Crystal; System; Functional; Remark; Result
Si dangling bond (backed by one Ge, one O and one Si) with P in place of the Si near the interface of HfO2/SiO2 on Si0.75Ge0.25(001) strained to Si; 0.6 Å into the Si0.75Ge0.25 from interface 1, the upper (001) face of Si0.75Ge0.25 against SiO2; HSE06; "one site in one model; not checked against measurements"; passivation reaction energy (negative if exothermic) exchanging atoms with black P and Si (Fermi level at mid-gap of Si0.75Ge0.25) -0.30 eV
Si dangling bond (backed by three O) with P in place of the Si near the interface of nitrided SiO2 on Si(001); 5.9 Å into the amorphous SiO2 from interface 1; r2SCAN; "one site in one model; not checked against measurements"; passivation reaction energy (negative if exothermic) exchanging atoms with black P and Si (Fermi level at mid-gap of Si) 1.03 eV
P≡Si3 in place of •Si≡Si3 near the (001) Si/Al₂O₃ interface; 0.9 Å into the Si from interface 1, the upper (001) face of Si against Al2O3; HISS; "one site in one model; not checked against measurements"; passivation reaction energy (negative if exothermic) exchanging atoms with black P and Si (Fermi level at mid-gap of Si) -1.66 eV